Computed values

rev-vdW-DF2 gives the reaction Zr(CH2)(CH3)Cp2* → Zr(CH3)Cp2* + CH2* on Al-terminated D023-ZrAl3(110) (remark: the barrier may be too low, as DFT didn't follow the whole path) a Zr–C distance in the transition state, breaking bond of 3.81 angstrom, an imaginary frequency of the transition state (magnitude, rigid slab) of 57 cm-1, a Bader charge on the adsorbate in the transition state (net) of -1.49 e and a ZPE correction to the forward barrier of -0.05 eV.
optB88-vdW//rev-vdW-DF2 gives the elementary step SiF3CH3* → CH3* + SiF3* over Si/Ti-terminated C54-TiSi2(131) with lattice axes ordered a < b < c (remark: not checked against measurements) a ΔrE for separately adsorbed species of -0.26 eV.
r²SCAN+rVV10 gives the etch step (*Si)2(*SiF)CF + F(g) → (*Si)(*SiF)CF2 + *Si• (F• breaking the C-Si back bond, from the C side; C in place of the reacting Si atom) on Si(100)-(2×1), with one F on each dimer atom (1.18 nm² cell) a d(C–F) of the new bond in the product of 1.40 angstrom.
r²SCAN-D4//ωB97X-D3(BJ) gives the gas-phase dissociative electron attachment e⁻ + La(NEtMe)2(OH) → La(NEtMe)(OH) + NEtMe⁻ (remark: not checked against measurements) a 0 K thermochemical threshold energy of 2.60 eV.
a mean-field microkinetic model on optB88-vdW//rev-vdW-DF2 (worse than guessing on published processes) predicts that atomic layer deposition (thermal) of ruthenium on Ru(0001) from Ru(hfac)2(CO)2 and then (CH3)3CNH2 (doses: 10 Pa for 2 s then 100 Pa for 10 s, with 5 s purges, hfac: hexafluoroacetylacetonate) (remark: this model missed its lab check; the model has no sink for the precursor's carbon, so any that stays limits growth; no growth of Ru, with solid C favoured; that may be false, as this functional puts deposition too far uphill) has a net Ru GPC at 100 °C of 0.00 atoms/nm², a net Ru GPC at 200 °C of 0.00 atoms/nm², a net Ru GPC at 300 °C of 0.00 atoms/nm² and a net Ru GPC at 400 °C of 0.00 atoms/nm².
optB88-vdW//rev-vdW-DF2 predicts that Cl loss from AlCl3* to give AlCl2* and Cl* on the Al-terminated (110) facet of Al3Ta already carrying 5.7 I adatoms per nm² (cell cross-section 1.4 nm^2) (remark: the same calculation in rev-vdW-DF2 missed its lab check on clean surfaces' barriers; it binds differently on the clean surface) has a ΔΔE_TS (covered − clean, each vs. gas phase) of 1.14 eV.
PBE0-D3(BJ)//ωB97X-D3(BJ) gives the gas-phase abstraction Co(tmeda)Cl2 + NH2 → Co(CH3N(CH3)CH2CHN(CH3)CH3)Cl2 + NH3 (tmeda: tetramethylethylenediamine) (remark: the same calculation in ωB97M-V missed its lab check on transition metals' reaction enthalpies; spin-contaminated) a ΔH of reaction at 298 K of -62.4 kJ mol⁻¹.
hybrid DFT (HSE06) gives a Mn_i center in zinc-blende BAs (at the lowest point of the migration energy curve) (remark: not checked against measurements) a lowest principal value of the force dipole tensor at defect charge q = +1, Fermi level at the top of the valence band (positive when it dilates the crystal) of 10.8 eV, an intermediate principal value of the elastic dipole tensor (positive = expansive) for charge state +1, Fermi level at the VBM of 13.2 eV and a P_max(q = +1, EF = E_VBM), largest eigenvalue of the elastic dipole tensor (positive = expansion) of 13.2 eV.
DFT (r2SCAN) gives an Au_Bi center in Aurivillius-phase SrBi2Ta2O9 (space group Cmc21) a shortest Au–O bond length, q = +3 of 1.96 angstrom, an off-center displacement of Au (charge state +3) of 0.80 angstrom, a shortest Au–O bond length, q = 0 of 1.99 angstrom, an off-center displacement of Au (charge state 0) of 1.02 angstrom, a shortest Au–O bond length, q = -2 of 2.34 angstrom and an off-center displacement of Au (charge state -2) of 0.13 angstrom.
HSE06//r²SCAN+rVV10 predicts that a single F adatom on monolayer 1T-ZrS2 (remark: the same calculation in r2SCAN+rVV10 missed its lab check on barriers; the program warned about an electronic state; may depend on the cell and k-mesh) has a ΔE_hop, easy direction of 0.767 eV.
PBE0-D3(BJ)/SMD//B3LYP-D4 gives HF2⁻ attack on a GeH2(SiH3)-SiH3 cluster representing SiGe with Ge–Si bond rupture in aqueous medium (cluster-continuum, 1 added explicit waters, etchant at 1 M, direct pathway without adduct intermediate) (remark: this method missed its lab check; with so few waters the barrier may be far off; ωB97M-V's barriers for Ge and SiGe are far above those from measured etch rates) an effective activation Gibbs energy at 25 °C (maximum rise above the lowest preceding minimum, reactants included) of 162.5 kJ mol⁻¹ and a log10 of the Eyring rate constant per bond (s⁻¹) at 25 °C and 1 M etchant of -15.7.
r²SCAN on HSE06 geometries predicts that N on O's site next to Zn on Ga's site in beta-Ga2O3 (space group C2/m) (charge +3, spin 1/2, on the Ga site with 4 O at a mean 1.84 Å and the O site with 3 Ga at a mean 1.91 Å, about Cs symmetry, nucleus: O with 1 Zn at 1.92 Å and 3 Ga at 1.94 to 2.00 Å, 2.6 Å from the atom with the most spin) (remark: in a test radical the isotropic part was over 25% off the all-electron value) has an isotropic part of the ¹⁷O hyperfine tensor of -3.57 MHz and an electron–nuclear dipolar coupling constant T for ¹⁷O (A∥ = A_iso + 2T) of -4.73 MHz.